When a Zn atom (bonded to 4 O; 3.34 Å from the defect) at interstitial H (charge -1; as H on metal; nearest metals Zn at 1.7 Å, Ga at 1.8 Å, Ga at 3.0 Å, Zn at 3.3 Å and Ga at 3.3 Å) in InGaZnO4 (amorphous, quench rate = 3 K/ps) is calculated with r2SCAN (remark: not checked against measurements; a learned potential made the glass; usually not the lowest form at this charge; includes a lasting rearrangement of the glass; without the cell's charged background, about 0.2 eV higher per unit of positive charge; with the core hole its sign may differ), the Zn 1s binding energy shift in the initial-state approximation, relative to the Zn mean in the pristine film is -0.30 eV and the change in the atom's initial-state Zn 1s binding energy on introducing the defect is 0.28 eV.